Simulation summary

Within DFT-r2SCAN, ScH<sub>2</sub>/diamond(001) is found to have an interfacial energy γ of 3.08 J/m2.